Q: What does PET-OMAD-S (machine-learned potential) give for MoGaSb [I4mm]?
A: The bulk elastic modulus is 148 GPa.

Q: What does r²SCAN give for triclinic TlRb3CsBr5 [P1, No. 1]?
A: The bulk elastic modulus is 14 GPa.